DFT results

Within hybrid DFT (HSE06), interstitial Ta in monoclinic HfO2 (P21/c) (net spin 1 μB at charge +2 and 0 μB at charge +1) (remark: such values missed their lab check) is found to have a Franck–Condon shift dFC in charge state +2, from the geometry of charge state +1 of 0.77 eV, a Huang–Rhys factor for lattice relaxation after the charge-state change +1 → +2, evaluated in charge state +2 of 22, an effective mode energy in charge state +2, one-dimensional +2/+1 configuration coordinate of 26 meV, a Franck–Condon shift dFC in charge state +1, from the geometry of charge state +2 of 0.73 eV, a Huang–Rhys factor for lattice relaxation after the charge-state change +2 → +1, evaluated in charge state +1 of 21 and an effective mode energy in charge state +1, one-dimensional +2/+1 configuration coordinate of 25 meV.